DFT results

formula & space group & case & functional & remark & result \\
\hline
Sc/F co-substituted polar orthorhombic HfO$_2$, Sc at 3.12% of the cation sublattice and F at 1.56% of the anion sublattice & - & fully relaxed, single Hf$_{31}$ScO$_{63}$F SQS & DFT-PBEsol & not checked against measurements & arithmetic mean of the Voigt and Reuss bulk moduli 219 GPa; shear modulus (Voigt–Reuss–Hill average) 112 GPa \\
Gd-doped wurtzite AlN with Gd on 16.7% of cation sites & - & (0001) epitaxial film, biaxial strain of -1%, alloy modelled by one Al$_{40}$Gd$_8$N$_{48}$ SQS, spatially uniform P reversal passing through hexagonal BN-like layers & DFT (LDA) & - & spontaneous polarization P$_s$ (half the switched charge along c) 127.5 μC/cm² \\
O vacancy near the interface of SiO$_2$ on the (0001) and (000-1) faces of 4H-SiC & - & 5.3 Å into amorphous SiO$_2$ from interface 2 (C face, (000-1), of 4H-SiC), site bonded to 2 Si & DFT-HSE06 & one site in one model; one charge is only metastable; this method missed its lab check; includes rebonding & total mass-weighted displacement, +1/0 16.6 amu^½ Å \\
Ru & P6$_3$/mmc & oxygen interstitial (O$_{\mathrm{i}}$), in equilibrium with O$_2$ at 1 bar, compound phases excluded & DFT-r2SCAN & this method missed its lab check on heats of solution & log₁₀ c$_{eq}$ (dissolved O atoms per host atom, T = 100 °C) -20.9; log₁₀ c$_{eq}$ (dissolved O atoms per host atom, T = 400 °C) -13.8; log₁₀ c$_{eq}$ (dissolved O atoms per host atom, T = 800 °C) -10.4 \\